RbLaCl4 (space group R-3m), (11-20) surface, 5.1 Å film / PBE+D3(BJ) / surface energy 0.25 J m-2
Co (111) (space group #225), 4.0 Å film / PBE (remark: doubtful) / surface energy 2.41 J m-2 [lab value: Co (Fm-3m): mean surface energy 2.282 J/m² (high temperature, near melting point)]
lime (CaO), (110) surface, 13.3 Å film / PBEsol (remark: doubtful: it includes the strain energy of another functional's geometry) / surface energy 1.60 J m-2 [lab value: CaO (Fm-3m): mean surface energy 1.31 J/m² (296 K, total surface energy, heat of solution)]
fcc Au (001), 6.1 Å film / PET-OMAD-S (machine-learned potential) / surface energy 1.23 J m-2 [lab value: Au (Fm-3m): mean surface energy 1.39 J/m² (at the melting point)]
O$_4$SiTi (010) (space group #65), 9.5 Å film / MACE-MPA-0 (machine-learned potential) / surface energy 0.92 J m-2
CuPt-ordered Ga2AsSb (space group R3m), (11-20) surface, 8.5 Å film / LDA (remark: doubtful: it includes the strain energy of another functional's geometry) / surface energy 0.66 J m-2
face-centered cubic Ru (111), 13.0 Å film / PBE / surface energy 2.34 J m-2
Sn2GeSiO8 (space group Cmm2), (100) surface, 9.6 Å film / MACE-MPA-0 (machine-learned potential) / surface energy 1.00 J m-2
AlGaO$_3$ (10$\bar{1}$1) (space group #148), 8.1 Å film / MACE-MPA-0 (machine-learned potential) / surface energy 1.58 J m-2
Fe (space group Fm-3m), (001) surface, 15.3 Å film / PET-MAD-S 1.6 (machine-learned potential) / surface energy 3.62 J m-2 [lab value: Fe (Im-3m): mean surface energy 2.17 J/m²]
As$_3$GaIn$_2$ (11$\bar{2}$0) (space group #156), 6.3 Å film / SevenNet-l3i5 (machine-learned potential) / surface energy 0.45 J m-2
AlPt (110) (space group #123), 9.1 Å film / PBEsol (remark: doubtful: it includes the strain energy of another functional's geometry) / surface energy 1.11 J m-2
Ge$_2$NiPd (100) (space group #31), 5.2 Å film / PBE (remark: doubtful: it includes the strain energy of another functional's geometry) / surface energy 1.15 J m-2
rock-salt InP (001), 13.8 Å film / PBE / surface energy 0.37 J m-2 [lab value: InP (F-43m): surface energy 0.86 J/m² (single crystal, (110) face, indentation bend fracture)]
CdAs (space group Pbca), (010) surface, 7.8 Å film / PBEsol / surface energy 0.54 J m-2
GaInMgO$_4$ (11$\bar{2}$0) (space group #160), 5.0 Å film / r2SCAN (remark: doubtful: it includes the strain energy of another functional's geometry) / surface energy 1.39 J m-2
NiRe$_3$ (0001) (space group #194), 4.4 Å film / optB88-vdW (remark: doubtful: it includes the strain energy of another functional's geometry) / surface energy 3.14 J m-2
ordered PbS$_{0.4}$Se$_{0.6}$ (100) (space group #139), 8.5 Å film / MACE-MPA-0 (machine-learned potential) / surface energy 0.21 J m-2
TiNbSi2 (space group Immm), (100) surface, 5.4 Å film / PW91 (remark: doubtful: it includes the strain energy of another functional's geometry) / surface energy 1.95 J m-2
hcp Ag (0001), 9.5 Å film / LDA / surface energy 1.19 J m-2 [lab value: Ag (Fm-3m): mean surface energy 1.14 J/m² (crystal-vapor)]
Mg (space group Fm-3m), (001) surface, 15.8 Å film / PBEsol (remark: doubtful: it includes the strain energy of another functional's geometry) / surface energy 0.79 J m-2 [lab value: Mg (P63/mmc): mean surface energy 0.79 J/m²]
ordered Mg$_{0.5}$Zn$_{0.5}$Se (11$\bar{2}$0) (space group #156), 4.1 Å film / PET-OMAD-S (machine-learned potential) / surface energy 0.35 J m-2
rutile-type O$_2$Si (110), 5.9 Å film / PBE (remark: doubtful: it includes the strain energy of another functional's geometry) / surface energy 0.73 J m-2 [lab value: O2Si (amorphous): mean surface energy 0.27 J/m² (surface enthalpy)]
AsB$_2$Sb (11$\bar{2}$0) (space group #160), 7.1 Å film / rSCAN (remark: doubtful: it includes the strain energy of another functional's geometry) / surface energy 1.26 J m-2